Computed values

formula & space group & method & result \\
\hline
VGa₁₂Al₆ & R3̄ & r2SCAN & bare Drude plasma energy 4.33 eV; lowest plasmon excitation energy 14.59 eV; negative of the ratio of the real to the imaginary part of the permittivity at 633 nm 0.39; solar-weighted absorptance of an optically thick sample 27 %; visible transmittance T_vis at a film thickness of 10 nm 8 %; spectral width of the indefinite-permittivity range 0.00 eV \\
Na2ZrI6 & R-3 & r²SCAN+rVV10 shifted to the HSE06 gap & computed E_onset − Eg 0.09 eV; photon energy at which the direct absorption coefficient reaches 10 μm⁻¹ 2.94 eV; linear absorption coefficient (direct transitions, 589 nm) 0.00 per μm; ideal solar cell efficiency for a 0.5 μm thick absorber with direct absorption only 8.1 % \\
Cs2RbRuCl6 & Fm-3m & r²SCAN+rVV10 & magnetization M 0.1 μ_B/atom \\
LiNdSn & P6₃mc & r2SCAN & ε′(633 nm) 1.5; Im(ε) at 633 nm 19 \\
Ti₄GeC₂As & P6̄m2 & r2SCAN & ρ × λ (worst axis) 38.9 ×10⁻¹⁶ Ω m² \\
iron metagermanate clinopyroxene & C2/c & r²SCAN+U & Fe 3d orbital occupancy per atom 6.2; iron 3d band centre (filled states only, valence band top at zero) -3.47 eV; Ge 4s orbital occupancy per atom 0.5; germanium 4s band centre (filled states only, valence band top at zero) -9.50 eV; Ge 4p orbital occupancy per atom 1.0; germanium 4p band centre (filled states only, valence band top at zero) -6.42 eV \\
Fe₁₅Ir & Pm3̄m & r2SCAN & abs(m_spin) on Ir (SOC) 0.65 Bohr magnetons; spin contribution to the total magnetic moment with SOC 40.94 μB per formula unit \\
strontium selenogallate (SrGa₂Se₄) & Cccm & HSE06 & computed electronic band gap 2.8 eV \\
Rh₄Ir₂Pd & R3̄m & r2SCAN & total DOS at the Fermi energy calculated with SOC 1.25 per eV per atom \\
ScPTe & Pmmn & r²SCAN+rVV10 & interband ε2 at 3 eV 13; interband ε2 at 5 eV 8.9 \\
HgMnSe₂ & R3̄m & r²SCAN+rVV10 & magnetic moment on the mercury atom -0.05 Bohr magnetons; magnetic moment on the manganese atom 3.27 Bohr magnetons; magnetic moment on the selenium atom -0.14 Bohr magnetons \\
FeNiP4 & P2/m & HSE06 & largest absolute integrated magnetization in any Fe atomic sphere 0.93 Bohr magnetons \\
Lu₃Cu₃Ga₈ & Immm & r2SCAN & average atomic basin volume of lutetium from Bader analysis 15.2 Å³; average atomic basin volume of copper from Bader analysis 14.4 Å³; average atomic basin volume of gallium from Bader analysis 18.0 Å³ \\
Lu2Au2Sn & P42/mnm & r2SCAN & L* value 83; color coordinate a* -3; CIELAB b* 3; metric chroma C*ab 4 \\
Tl₂SrInI₆ & R3 & r²SCAN+rVV10 & abs(m_spin) on In (SOC) 0.30 Bohr magnetons \\
NiTi₂O₅ & C2/c & r²SCAN+U & maximum integrated spin magnetization within an atomic sphere 1.69 Bohr magnetons; energy of the most stable non-altermagnetic spin configuration with respect to the most stable altermagnetic one -0.8 meV per magnetic atom \\